When Al2VS4 in P-3m1 is calculated with r²SCAN+rVV10, the density ρ is 2.77 g/cm³, the formation energy ΔEcp relative to the most competing phases is 15 meV/atom and the E_coh per atom is 4.80 eV atom⁻¹.
We ran r2SCAN meta-GGA on Ba5HgTa24O66 in P321 and found that its density ρ is 8.13 g/cm³, its formation energy ΔEcp relative to the most competing phases is 10 meV/atom and its E_coh per atom is 7.17 eV atom⁻¹.
When EuAg23MgRh7F48 in P1 is calculated with r2SCAN meta-GGA, the density ρ is 6.51 g/cm³, the formation energy ΔEcp relative to the most competing phases is 15 meV/atom, the E_coh per atom is 3.52 eV atom⁻¹ and the density of states at the Fermi level is 0.10 per eV per atom.
We ran r2SCAN meta-GGA on Cs2LuYSi2S8 in P1 and found that its density ρ is 3.71 g/cm³, its formation energy ΔEcp relative to the most competing phases is 0 meV/atom and its E_coh per atom is 4.70 eV atom⁻¹.
When HfTaC2 in R-3m is calculated with HSE06 hybrid DFT, the density ρ is 13.65 g/cm³ and the formation energy ΔEcp relative to the most competing phases is -15 meV/atom. When Ta0.5Hf0.5C (alloy, rock salt, Fm-3m) is measured, the density is 13.6 g/cm³ (X-ray diffraction).
We ran r²SCAN0 on PbZn6Pd7F42 in R-3 and found that its density ρ is 5.10 g/cm³ and its formation energy ΔEcp relative to the most competing phases is 17 meV/atom.
When LaYO2 in C2/m is calculated with r2SCAN meta-GGA, the density ρ is 5.86 g/cm³, the E_coh per atom is 6.48 eV atom⁻¹ and the density of states at the Fermi level is 0.303 per eV per atom.
When YbRh3Ge2 in Imma is calculated with r2SCAN meta-GGA, the density ρ is 10.37 g/cm³, the formation energy ΔEcp relative to the most competing phases is -10 meV/atom, the E_coh per atom is 5.17 eV atom⁻¹ and the density of states at the Fermi level is 1.00 per eV per atom.
When ordered AgInTe0.0625SeS0.9375 in P1 is calculated with HSEsol, the density ρ is 5.49 g/cm³.
We ran r²SCAN+rVV10 on Cs4RbBiNbO3 in Pnnm and found that its density ρ is 4.19 g/cm³, its formation energy ΔEcp relative to the most competing phases is 90 meV/atom, its E_coh per atom is 3.75 eV atom⁻¹ and its density of states at the Fermi level is 0.11 per eV per atom.
When Sc4AsSe4 in I4/m is calculated with r2SCAN meta-GGA, the density ρ is 4.69 g/cm³, the formation energy ΔEcp relative to the most competing phases is 78 meV/atom, the E_coh per atom is 5.04 eV atom⁻¹ and the density of states at the Fermi level is 0.30 per eV per atom.
We ran r²SCAN+rVV10 on AgMg3GaTe5 in P2_1 and found that its density ρ is 4.59 g/cm³, its formation energy ΔEcp relative to the most competing phases is 20 meV/atom and its E_coh per atom is 3.14 eV atom⁻¹.
When Co2Ni3P3 in I4/mmm is calculated with r2SCAN meta-GGA, the density ρ is 6.51 g/cm³, the formation energy ΔEcp relative to the most competing phases is 22 meV/atom, the E_coh per atom is 4.69 eV atom⁻¹ and the density of states at the Fermi level is 0.52 per eV per atom.
When Mn3Co8Si5 in Pm-3m is calculated with r2SCAN meta-GGA, the density ρ is 7.47 g/cm³, the formation energy ΔEcp relative to the most competing phases is 5 meV/atom, the E_coh per atom is 4.89 eV atom⁻¹ and the density of states at the Fermi level is 0.19 per eV per atom.
We ran r2SCAN meta-GGA on SrSnF6 in R-3 and found that its density ρ is 3.33 g/cm³ and its E_coh per atom is 4.61 eV atom⁻¹.
We ran r²SCAN+rVV10 on CsZr3InSb4 in P6/mmm and found that its density ρ is 6.34 g/cm³, its E_coh per atom is 4.10 eV atom⁻¹ and its density of states at the Fermi level is 0.263 per eV per atom.
When Ca7Mg2Sb2Te6 in P-3m1 is calculated with r²SCAN+rVV10, the density ρ is 4.19 g/cm³, the formation energy ΔEcp relative to the most competing phases is 39 meV/atom and the E_coh per atom is 3.92 eV atom⁻¹.
We ran r2SCAN meta-GGA on ScHBr2 in P6_3/mmc and found that its density ρ is 4.22 g/cm³, its formation energy ΔEcp relative to the most competing phases is 4 meV/atom and its E_coh per atom is 3.77 eV atom⁻¹.
When Mg2Ti5C2N5 in Immm is calculated with r2SCAN meta-GGA, the density ρ is 4.65 g/cm³, the formation energy ΔEcp relative to the most competing phases is 39 meV/atom, the E_coh per atom is 6.15 eV atom⁻¹ and the density of states at the Fermi level is 0.12 per eV per atom.
When Cs2AuTl2In4 in I4/mmm is calculated with DFT (PBEsol), the density ρ is 7.52 g/cm³, the formation energy ΔEcp relative to the most competing phases is 21 meV/atom and the density of states at the Fermi level is 0.42 per eV per atom.
We ran r2SCAN meta-GGA on LaThNiCuSi2 in P3m1 and found that its density ρ is 7.43 g/cm³, its formation energy ΔEcp relative to the most competing phases is 20 meV/atom, its E_coh per atom is 5.36 eV atom⁻¹ and its density of states at the Fermi level is 0.51 per eV per atom.
We ran r2SCAN meta-GGA on YRh3O6 in P2_12_12_1 and found that its density ρ is 7.32 g/cm³, its formation energy ΔEcp relative to the most competing phases is 2 meV/atom and its E_coh per atom is 5.41 eV atom⁻¹.
When Al2Se3 in Cc is calculated with r²SCAN+rVV10, the density ρ is 3.90 g/cm³ and the E_coh per atom is 4.11 eV atom⁻¹. In the lab, it shows a density of 3.91 g/cm³ (monoclinic). In the lab, Al2Se3 (phase not stated) shows a cohesive energy of 3.93 eV per atom (heats of formation).
When MnRuIrSn in F-43m is calculated with r2SCAN meta-GGA, the density ρ is 12.71 g/cm³, the formation energy ΔEcp relative to the most competing phases is 14 meV/atom, the E_coh per atom is 5.27 eV atom⁻¹ and the density of states at the Fermi level is 0.47 per eV per atom.